Calculated properties

| Compound | System | Theory | Remark | Result |
|---|---|---|---|---|
| gaseous ReS | name: rhenium monosulfide | ωB97M-V//ωB97X-D3(BJ) | - | rhenium 6s content of the orbital containing the added electron in the relaxed negative ion 73 %; rhenium 5d content of the orbital containing the added electron in the relaxed negative ion 20 %; proportion of the additional electron's orbital in the relaxed negative ion not described by the free atoms' occupied shells 6 %; root-mean-square radius of the excess electron's orbital at the optimized anion geometry 2.0 Å |
| InGaZnO$_4$ in the amorphous phase | O atom (bonded to 2 In and 1 Ga; 3.09 Å from the defect) at interstitial H (charge -1; as H on metal; nearest metals Ga at 1.6 Å, Zn at 1.8 Å, Zn at 2.9 Å, Zn at 3.2 Å and Zn at 3.3 Å) | r²SCAN | such values missed their lab check; a learned potential made the glass; the structure isn't a minimum in HSE06; usually not the lowest form at this charge | C_Q (e²qQ/h) of ¹⁷O 6.12 MHz; EFG asymmetry parameter η 0.40 |
| fragmentation of an isolated Ir(PF$_3$)$_2$ molecule into Ir(PF$_3$)⁻ and PF$_3$ upon electron attachment | - | PBE0-D3(BJ)//ωB97X-D3(BJ) | not checked against measurements; a ground state's spin is unsure | thermodynamic energy threshold E$_{thr}$ at 0 K 0.50 eV |
| hydrogen interstitial (H_i) in amorphous In-Sn oxide with In:Sn = 9:1 | charge -1, with H bonded to In at 1.87 Å, In at 1.98 Å, and 2.55 Å from the nearest O | r²SCAN | a learned potential made the glass; this method's wavenumbers just missed their lab check | highest harmonic vibrational frequency of H 1431 1/cm; net Bader charge of H -0.44 e |
| Mo(C$_6$H$_6$)(CO)(a) → Mo(CO)(a) + C$_6$H$_6$(a) on the molybdenum (110) surface | - | harmonic transition-state theory on optB88-vdW//rev-vdW-DF2 | the same calculation in rev-vdW-DF2 missed its lab check on barriers; close to its periodic image, so may depend on the cell's size | decadic logarithm of the forward rate coefficient in s⁻¹ at 200 °C 5.9; decadic logarithm of the forward rate coefficient in s⁻¹ at 300 °C 7.2; decadic logarithm of the forward rate coefficient in s⁻¹ at 400 °C 8.1; common logarithm of the rate constant of the back reaction in s⁻¹ per site, at 300 °C and unit coverages 10.0 |
| Hf$_{0.5}$Zr$_{0.5}$O$_2$ (polar orthorhombic, Pca2_1) with Y on 6.25% of cation sites and O-site vacancies of which 1.56% of O sites are compensating and 3.12% uncompensated | stress-free, one quasi-random Hf15Zr15Y2O61 cell, single domain, axis 1 the long one and 3 along the polarization as counted from fluorite | GGA-PBEsol | not checked against measurements | piezoelectric coefficient d$_{33}$ -3.6 pm/V; piezoelectric coefficient d$_{31}$ -0.8 pm/V; piezoelectric coefficient d$_{32}$ -2.5 pm/V; piezoelectric coefficient d$_{15}$ -2.4 pm/V; piezoelectric coefficient d$_{24}$ 8.4 pm/V; d33,f (clamped film, along c) -4.78 pm/V |
| Sn-alloyed SrTiO$_3$ perovskite with 6 Sn on the Ti sublattice per 8 formula units | one quasi-random cell, stress-free, space group P21, pseudocubic axes a ≤ b ≤ c | PBEsol on r2SCAN+rVV10 geometries | not checked against measurements | mean Born dynamical charge of titanium in the a direction 6.07 e; bb component of the Born effective charge tensor averaged over Ti sites 5.75 e; Born effective charge along c averaged over all Ti ions 5.79 e; mean Born dynamical charge of oxygen in the a direction -2.41 e; bb component of the Born effective charge tensor averaged over O sites -2.46 e; Born effective charge along c averaged over all O ions -2.47 e |
| the reaction CH2NH2* → CH2* + NH2* on Al-terminated Al3Ti(110) | - | optB88-vdW//rev-vdW-DF2 | not checked against measurements | ΔE$_{rxn}$ (species adsorbed separately) -0.82 eV |